At the r2SCAN meta-GGA level, tetragonal CaMg4Ga2 (space group P42/mnm) shows a shear modulus of 17 GPa and a Young's modulus of 46 GPa.